Sc2InAlN4 (space group Pmm2, orthorhombic), neutral nitrogen-site vacancy (V_N) (site 1 of 4), 32-atom supercell, referenced to the pure elements; DFT-PBEsol; defect formation energy 2.6 eV
Hf3Zr2Se10 (space group P-3m1, trigonal); r2SCAN+D3(BJ); lattice parameter along the a axis 3.764 angstrom; c-axis lattice parameter 30.97 angstrom
VMoNi4 (space group C2/m, monoclinic); PET-OMat-S (machine-learned potential); softest optical mode frequency at q = 0 (negative if unstable) 130.7 cm⁻¹
TiSi (space group Cmmm, orthorhombic), (010) facet, slab thickness = 16.7 Å; DFT-PBE; nearest-neighbor distance averaged over all atoms 2.641 angstrom; slab thickness between the outermost nuclei 14.70 angstrom; smallest interatomic separation 2.640 angstrom